Relaxed structures from a DFT study of interstitial O near the interface of Al2SiO5 on GaN(0001)

They can include metastable forms and reference structures, such as a clean host or a free molecule. Learned potentials proposed many of the starting structures, and made any amorphous part.

A periodic cell (Al60Ga150H8N150O153Si30, charge +1, net moment 1 μB), relaxed in HSE06:
551
Lattice="11.037 11.47 0 -11.92 11.47 0 0.5053 -0.5656 23.5528" pbc="T T T"
N -6.532 6.284 -0.002
N 0.986 10.113 0.042
N -8.343 12.395 0.029
N 0.445 1.679 0.067
N 2.685 3.952 0.07
N -3.427 5.56 0.104
N -1.189 7.841 0.067
N -4.276 8.614 0.068
N 7.232 8.614 0.064
N -10.502 10.149 0.053
N -2.104 10.864 0.082
N 9.365 10.878 0.092
N 3.131 12.383 0.052
N 0.022 13.131 0.064
N 2.243 15.437 0.103
N -3.841 17.017 0.075
N -1.646 19.319 0.076
N 1.786 7.122 0.179
Ga -3.469 12.194 0.494
Ga 7.996 12.189 0.529
Ga -6.546 12.967 0.497
Ga 4.922 12.964 0.527
Ga -4.355 15.197 0.534
Ga 3.173 19.013 0.537
Ga -0.829 3.008 0.644
Ga -1.629 6.019 0.63
Ga -4.811 6.834 0.641
Ga 3.803 7.561 0.647
Ga -5.66 9.844 0.572
Ga 5.845 9.851 0.563
Ga 2.802 10.549 0.605
Ga -8.677 10.555 0.598
Ga -1.246 14.475 0.633
Ga 7.101 15.21 0.567
Ga -7.417 15.979 0.581
Ga 4.048 15.992 0.603
Ga 0.965 16.77 0.639
Ga -2.039 17.471 0.613
Ga -5.194 18.292 0.629
Ga 1.384 5.148 0.724
Ga -2.571 9.076 0.716
Ga -11.827 11.387 0.726
Ga -0.341 11.389 0.715
Ga -9.688 13.638 0.688
Ga 1.793 13.666 0.701
Ga 0.134 19.809 0.668
Ga -2.984 20.556 0.738
Ga 0.455 8.445 0.841
N -3.896 3.743 2.529
N -7.877 7.569 2.538
N -5.651 9.891 2.535
N 5.83 9.881 2.53
N -3.459 12.162 2.476
N 8.016 12.157 2.5
N -6.535 12.922 2.477
N 4.942 12.915 2.499
N -4.332 15.212 2.504
N -7.422 15.972 2.549
N -0.804 2.991 2.589
N 1.415 5.287 2.624
N -1.666 6.047 2.586
N -4.773 6.816 2.594
N 3.621 7.562 2.575
N -2.548 9.102 2.637
N -8.735 10.626 2.559
N 2.744 10.613 2.566
N -11.837 11.388 2.641
N -0.354 11.383 2.634
N -9.638 13.668 2.61
N 1.84 13.665 2.623
N -1.243 14.454 2.583
N 4.055 15.973 2.568
N 0.975 16.77 2.59
N -2.101 17.513 2.57
N -5.206 18.28 2.582
N 0.109 19.811 2.598
N -2.983 20.574 2.649
N 0.522 8.362 2.717
Ga 2.756 3.985 3.223
Ga -0.368 4.767 3.242
Ga -3.456 5.529 3.19
Ga -6.552 6.296 3.18
Ga 4.956 6.273 3.204
Ga -4.345 8.602 3.206
Ga 7.147 8.596 3.209
Ga -7.415 9.345 3.182
Ga 4.074 9.36 3.21
Ga -10.486 10.122 3.243
Ga -2.141 10.902 3.222
Ga 9.342 10.9 3.238
Ga -5.215 11.663 3.17
Ga 6.261 11.658 3.184
Ga -8.284 12.396 3.2
Ga 3.19 12.401 3.207
Ga 0.072 13.181 3.249
Ga -3.018 13.94 3.169
Ga 8.453 13.941 3.182
Ga -6.091 14.699 3.161
Ga 5.375 14.703 3.175
Ga 2.296 15.472 3.204
Ga -0.786 16.239 3.214
Ga -3.875 16.993 3.18
Ga 1.432 18.538 3.238
Ga -1.653 19.288 3.238
Ga 0.516 1.707 3.251
Ga 1.869 7.069 3.26
Ga -1.254 7.819 3.286
Ga 0.994 10.153 3.292
N -2.563 2.466 5.133
N -3.444 5.527 5.143
N -6.545 6.296 5.136
N 4.944 6.289 5.146
N -7.416 9.358 5.144
N -5.206 11.658 5.13
N 6.269 11.653 5.14
N -3.003 13.938 5.124
N -6.091 14.705 5.119
N 5.381 14.703 5.129
N -3.876 16.998 5.136
N 0.532 1.701 5.193
N 2.741 3.989 5.164
N -0.346 4.761 5.172
N 1.865 7.063 5.189
N -1.231 7.831 5.212
N -4.335 8.601 5.156
N 7.15 8.597 5.158
N 4.065 9.355 5.158
N -10.497 10.129 5.188
N 0.985 10.138 5.218
N -2.121 10.897 5.166
N 9.358 10.894 5.178
N -8.294 12.407 5.156
N 3.181 12.404 5.161
N 0.088 13.173 5.193
N 2.293 15.462 5.159
N -0.783 16.234 5.159
N 1.42 18.539 5.182
N -1.658 19.304 5.181
Ga 0.089 -0.085 5.834
Ga 2.304 2.208 5.818
Ga -0.802 2.973 5.792
Ga -3.892 3.737 5.767
Ga 4.508 4.506 5.785
Ga 1.425 5.27 5.798
Ga -1.679 6.033 5.787
Ga -4.783 6.807 5.765
Ga 6.712 6.803 5.771
Ga -7.844 7.576 5.8
Ga 3.639 7.569 5.806
Ga 0.548 8.348 5.829
Ga -2.574 9.113 5.799
Ga 8.919 9.103 5.798
Ga -5.661 9.873 5.79
Ga 5.827 9.869 5.799
Ga -8.729 10.624 5.822
Ga 2.755 10.63 5.84
Ga -0.36 11.395 5.837
Ga -3.445 12.167 5.791
Ga 8.033 12.163 5.798
Ga -6.531 12.929 5.777
Ga 4.942 12.929 5.783
Ga 1.861 13.684 5.813
Ga -1.241 14.454 5.786
Ga -4.325 15.211 5.762
Ga 4.06 15.985 5.773
Ga 0.983 16.748 5.794
Ga -2.106 17.511 5.777
Ga 0.109 19.818 5.828
N -0.79 2.972 7.733
N -3.888 3.731 7.716
N 4.497 4.51 7.731
N 1.428 5.272 7.734
N -1.659 6.034 7.717
N -4.784 6.805 7.712
N 6.706 6.802 7.716
N -7.839 7.577 7.745
N 3.638 7.563 7.744
N -2.561 9.107 7.741
N 8.925 9.099 7.75
N -5.661 9.874 7.745
N 5.822 9.87 7.746
N -3.428 12.165 7.74
N 8.047 12.16 7.743
N -6.535 12.936 7.724
N 4.933 12.936 7.727
N -1.229 14.454 7.734
N -4.32 15.209 7.713
N 4.056 15.987 7.723
N 0.99 16.753 7.74
N -2.092 17.516 7.718
N 0.082 -0.089 7.795
N 2.3 2.209 7.781
N 0.567 8.36 7.772
N -8.733 10.625 7.785
N 2.75 10.62 7.793
N -0.359 11.384 7.792
N 1.859 13.678 7.781
N 0.123 19.838 7.779
Ga -0.334 4.754 8.345
Ga -3.444 5.533 8.294
Ga -1.215 7.83 8.328
Ga -5.204 11.667 8.344
Ga 6.267 11.671 8.344
Ga -3.869 17.007 8.305
Ga 0.519 1.701 8.396
Ga -2.55 2.476 8.373
Ga 2.74 4.01 8.398
Ga -6.544 6.287 8.395
Ga 4.946 6.284 8.388
Ga 1.879 7.05 8.383
Ga -4.331 8.585 8.355
Ga 7.152 8.584 8.364
Ga -7.416 9.339 8.437
Ga 4.068 9.326 8.427
Ga -2.133 10.875 8.416
Ga 9.342 10.873 8.424
Ga -8.278 12.402 8.404
Ga 3.196 12.399 8.416
Ga 0.076 13.176 8.39
Ga -2.988 13.951 8.373
Ga -6.093 14.721 8.357
Ga 5.371 14.721 8.361
Ga 2.306 15.482 8.386
Ga -0.771 16.237 8.352
Ga 1.443 18.538 8.385
Ga -1.648 19.302 8.361
Ga -10.49 10.148 8.468
Ga 0.986 10.144 8.456
N -3.421 5.545 10.212
N -1.18 7.818 10.247
N -3.843 17.019 10.229
N -2.535 2.494 10.33
N -0.325 4.745 10.28
N 4.947 6.261 10.337
N 1.877 7.035 10.311
N -4.331 8.569 10.293
N 7.139 8.572 10.303
N -5.197 11.689 10.272
N 6.261 11.701 10.262
N -2.97 13.964 10.336
N -6.094 14.741 10.301
N 5.364 14.738 10.308
N -0.751 16.233 10.3
N 1.454 18.538 10.316
N -1.608 19.294 10.297
N 0.508 1.7 10.357
N 2.721 4.016 10.367
N -7.412 9.317 10.4
N 4.068 9.286 10.376
N -2.158 10.861 10.388
N 9.303 10.865 10.403
N -8.265 12.405 10.368
N 3.196 12.386 10.385
N 0.06 13.171 10.351
N 2.297 15.482 10.352
N 4.488 17.734 10.351
N -10.493 10.19 10.478
N 0.979 10.176 10.457
Ga -3.888 3.795 10.839
Ga -1.651 6.048 10.787
Ga -2.087 17.519 10.841
Ga 2.293 2.209 10.882
Ga -4.767 6.779 10.867
Ga 6.722 6.778 10.882
Ga 0.564 8.326 10.888
Ga -5.626 9.88 10.901
Ga 5.839 9.887 10.897
Ga -3.462 12.179 10.947
Ga -6.493 12.942 10.919
Ga 4.961 12.941 10.944
Ga 1.844 13.683 10.875
Ga -4.316 15.271 10.863
Ga 0.993 16.783 10.944
Ga 0.145 19.812 10.937
Ga -0.782 3.009 10.978
Ga 4.495 4.513 11.001
Ga 1.384 5.293 10.989
Ga -2.556 9.017 10.976
Ga 8.908 9.024 10.998
Ga -0.423 11.411 11.028
Ga 11.042 11.415 11.035
Ga 7.987 12.192 10.957
Ga -1.218 14.487 10.973
Ga 4.052 15.982 11.041
Ga -7.842 7.529 11.107
Ga 3.622 7.501 11.077
Ga -8.663 10.624 11.118
Ga 2.81 10.583 11.095
H -2.361 8.68 12.46
H -2.906 20.107 12.478
O -1.704 5.739 12.607
O -5.422 10.256 12.628
O 6.014 10.395 12.596
O -3.923 3.844 12.692
O -4.647 6.406 12.651
O 0.918 8.206 12.682
O 1.783 13.584 12.732
O -4.304 15.288 12.717
O -2.118 17.151 12.682
O -5.064 17.864 12.666
O 0.567 19.74 12.737
O 2.286 2.05 12.751
O 3.544 6.955 12.83
O -3.527 12.498 12.828
O 7.897 12.584 12.823
O -6.387 13.263 12.788
O 5.013 13.308 12.805
O 0.756 16.967 12.84
O -0.385 0.383 12.881
O -0.371 3.147 12.871
O 4.21 4.132 12.86
O 1.048 5.424 12.891
O 3.293 10.386 12.859
O -8.17 10.678 12.901
O -0.804 11.835 12.892
O -0.807 14.649 12.876
O 3.696 15.639 12.916
O 3.142 18.575 12.892
Al -3.266 5.432 13.425
Al -4.73 13.705 13.409
Al 6.666 13.75 13.427
Al 0.632 1.777 13.5
Al 0.178 13.264 13.505
Al -7.981 13.707 13.533
Al -0.761 16.334 13.467
Al -3.7 16.918 13.51
Al -0.535 4.802 13.572
Al 3.409 13.719 13.591
Al 2.165 6.515 13.738
Al 1.733 18.146 13.788
Al -2.372 11.583 13.863
Al 9.075 11.69 13.855
O -3.254 9.991 14.013
O 8.161 10.126 13.976
Si 0.605 8.792 14.13
Si -4.945 9.995 14.101
Si 6.477 10.117 14.074
Si 0.16 20.349 14.175
Al -5.124 6.986 14.269
Al 6.388 7.087 14.253
Si 2.865 10.787 14.339
Si 4.352 4.748 14.382
O 1.317 10.207 14.412
Si -8.575 10.885 14.428
O -1.383 20.401 14.447
O -10.081 10.242 14.497
Si 3.815 16.223 14.453
O -2.311 4.43 14.605
O -3.344 6.934 14.596
O -0.895 8.657 14.587
O 5.955 8.687 14.578
O 2.995 12.35 14.586
O -3.766 18.556 14.574
O -5.479 8.59 14.66
O 5.546 5.672 14.814
Al 8.875 8.673 14.81
O -8.343 12.468 14.775
O 5.121 17.024 14.838
Al -2.59 8.513 14.877
O -3.148 16.032 14.926
O 2.911 5.288 15.006
O 1.379 7.568 14.993
O -7.592 14.695 15.045
O 0.86 1.659 15.148
O 6.072 11.226 15.15
O -4.58 13.787 15.083
O 6.684 13.996 15.097
O 3.604 14.715 15.131
O 2.511 17.002 15.113
O 0.763 19.06 15.053
O -5.323 11.103 15.177
O 0.342 13.223 15.181
O -0.7 16.815 15.209
O -0.265 5.373 15.4
O 9.245 12.291 15.42
O -2.089 12.056 15.472
O -7.866 10.321 15.847
O 3.568 10.296 15.798
Si -2.088 16.328 16.034
Si -1.746 4.799 16.05
Al 0.383 6.8 16.286
O -2.842 9.136 16.438
O 8.612 9.257 16.379
Al -0.333 18.328 16.39
Al 0.598 12.272 16.533
Al -7.934 13.625 16.483
Al 5.182 11.111 16.62
Si -5.047 13.857 16.564
Si 6.215 13.935 16.587
Al 1.215 1.173 16.713
Al -6.202 10.969 16.651
Al 2.587 4.663 16.774
O 0.754 10.556 16.848
O -6.363 12.866 16.806
O 4.846 13.016 16.814
Al 3.139 13.915 16.76
O -1.504 3.408 16.894
O -1.725 15.021 16.911
O -2.135 17.715 16.933
O -2.177 6.018 16.965
O -10.629 10.834 16.979
Al 9 12.753 17
O 1.348 14.99 16.998
Al 2.314 16.562 16.991
O 1.443 3.348 17.052
Al -2.389 12.482 17.053
O 1.688 6.107 17.242
O -5.309 15.291 17.183
Al 2.676 10.658 17.337
O 2.226 12.45 17.266
O -9.036 12.552 17.335
O 6.169 15.366 17.278
O -0.7 19.798 17.266
O -0.203 8.026 17.354
Al -8.776 10.718 17.403
O 0.969 17.694 17.421
O 3.954 3.757 17.54
O 4.182 6.857 17.519
O 7.299 13.068 17.534
O -3.986 13.062 17.573
O 6.542 10.116 17.744
Al -0.198 14.718 17.723
O 3.565 15.394 17.743
O 3.366 18.104 17.745
O -4.91 6.783 17.769
O 6.882 6.812 17.815
Si 8.157 9.704 17.802
O -4.917 10.05 17.789
Al -0.038 3.257 17.873
Si 0.453 9.35 17.911
Si -3.327 9.564 17.857
O -0.655 12.8 17.869
Si -0.016 21.042 17.926
O -0.253 1.433 17.953
Al 2.64 7.329 18.139
O 2.101 9.033 18.056
O -9.445 9.127 18.175
O -7.207 10.791 18.203
O 4.228 10.807 18.181
O 8.914 11.205 18.194
Al -3.214 6.638 18.269
O -2.503 11.04 18.257
Al -3.336 18.267 18.26
Si 5.458 6.958 18.511
Al -6.434 15.517 18.491
Al 1.888 18.85 18.461
Si -6.265 6.899 18.593
Al 5.095 15.561 18.626
O 8.557 8.511 18.821
O -3.074 8.337 18.862
Al -6.026 10.054 19.248
O -0.171 10.093 19.167
Al 5.468 10.101 19.215
O -0.692 21.692 19.208
O -0.309 4.144 19.32
Al -1.11 11.512 19.283
Al 10.271 11.623 19.26
O -0.52 15.477 19.27
O -2.942 16.822 19.265
O -2.821 5.314 19.419
O -6.573 8.311 19.354
O 5.089 8.323 19.383
Al -4.386 13.216 19.411
Al 7.032 13.187 19.384
O -2.413 2.561 19.534
O 5.355 5.565 19.457
O -2.769 14.037 19.549
O -5.757 14.286 19.599
O 4.865 17.046 19.602
O 2.132 6.884 19.7
O 5.702 14.272 19.668
Si -2.102 15.556 19.691
Si -1.879 4.118 19.808
O 6.643 11.519 19.938
O -4.818 11.543 19.954
O 1.601 18.462 20.07
O -0.846 0.898 20.917
O -1.221 12.331 20.89
Si 2.576 6.297 21.054
O -6.134 10.042 21.099
O 5.313 10.08 21.116
O 2.313 4.724 21.223
O 1.355 2.592 21.318
O 0.07 5.97 21.292
O 2.909 8.981 21.291
O -10.212 11.119 21.324
O 1.296 11.056 21.323
O -4.301 13.423 21.346
O 0.983 14.015 21.328
O -1.795 15.299 21.333
O 1.878 16.19 21.311
O -2.526 18.789 21.317
O -1.489 3.786 21.406
O 4.099 6.635 21.44
O -2.14 7.347 21.371
O -5.162 7.486 21.371
O 6.385 7.479 21.373
O 0.199 8.637 21.421
O -8.565 9.088 21.374
O -3.459 9.861 21.355
O 8.008 9.874 21.369
O 7.134 13.352 21.386
O -7.341 14.129 21.398
Al 0.359 4.242 21.519
Al -5.853 5.866 21.541
Al 5.725 5.86 21.482
Al -6.899 8.441 21.518
Al 4.633 8.444 21.461
Si -4.732 10.82 21.486
Si 6.73 10.833 21.496
Al -2.496 13.615 21.503
O 4.13 14.009 21.453
Si -5.706 14.402 21.495
Si 5.744 14.368 21.549
O -5.204 15.931 21.468
O 6.187 15.913 21.53
O -0.135 17.506 21.496
Si 1.931 17.823 21.508
O 3.568 18.158 21.534
O -0.219 20.13 21.472
Al -2.124 2.098 21.562
Al 0.025 15.688 21.554
Al -3.6 8.151 21.723
Al 7.943 8.159 21.723
Al 0.781 1.002 21.766
Al 3.004 3.202 21.777
Si -0.63 7.303 21.837
Si 1.508 9.534 21.803
Si -9.976 9.612 21.83
Al 0.399 12.439 21.764
Al 2.594 14.669 21.814
Si -1.042 18.794 21.877
O 1.919 6.921 22.504
H -2.95 5.004 22.639
H -1.594 10.219 22.618
H 9.87 10.238 22.628
H -7.89 11.817 22.564
H 3.595 11.833 22.586
H -3.362 16.466 22.609
N -4.752 11.136 23.261
N 6.716 11.126 23.283
N -2.465 13.395 23.409
N -5.625 14.165 23.406
N 1.851 17.995 23.387
N -2.049 1.922 23.456
N 0.204 4.201 23.502
N 5.494 5.705 23.518
N -6.87 8.745 23.5
N 4.612 8.723 23.476
N 5.846 14.157 23.451
N -0.228 15.638 23.515
